Simulation summary

Crystal  Space group  Theory  Largest Stoner factor
beta-Sn  I41/amd  linear response in LDA  0.22